DFT results

[DFT (r2SCAN)] Ga₅Y₃Si in P6̄2m, hexagonal: ρ = 5.82 g/cm^3, formation energy with respect to competing phases = -6 meV per atom, energy of cohesion = 4.24 eV atom⁻¹, D(E_F) = 0.32 per eV per atom
[r²SCAN+rVV10] AgP₂ in P2₁/c, monoclinic: ρ = 4.94 g/cm^3, formation energy with respect to competing phases = 13 meV per atom, energy of cohesion = 3.45 eV atom⁻¹
[DFT (r2SCAN)] GeSiAs2 in Cm: ρ = 4.23 g/cm^3, formation energy with respect to competing phases = 1 meV per atom, energy of cohesion = 3.65 eV atom⁻¹
[DFT (r2SCAN)] Ca₄BaGe₂N₆ in C2/m, monoclinic: ρ = 4.22 g/cm^3, formation energy with respect to competing phases = -6 meV per atom, energy of cohesion = 4.51 eV atom⁻¹
[DFT (r2SCAN)] BeRu₃MoSi₂ in Pnma, orthorhombic: ρ = 8.78 g/cm^3, energy of cohesion = 5.80 eV atom⁻¹, D(E_F) = 0.523 per eV per atom
[DFT (r2SCAN)] NbCrMnO₆ in P4₂nm, tetragonal: ρ = 5.31 g/cm^3, formation energy with respect to competing phases = 12 meV per atom, energy of cohesion = 5.82 eV atom⁻¹
[DFT (r2SCAN)] BeCu₂GeS₄ in I4̄2m, tetragonal: ρ = 4.08 g/cm^3, formation energy with respect to competing phases = 26 meV per atom, energy of cohesion = 4.00 eV atom⁻¹
[r²SCAN+rVV10] TlSbS4 in Pcca: ρ = 5.11 g/cm^3, formation energy with respect to competing phases = 55 meV per atom, energy of cohesion = 3.11 eV atom⁻¹